Computed values

* ZnY$_{4}$Ge$_{3}$ (P4/mmm): PET-OMat-S (machine-learned potential) volume 22.7 Å³/atom
* HfFe$_{4}$Si$_{3}$ (P4/mmm): DFT-HSE06 bulk modulus 260 GPa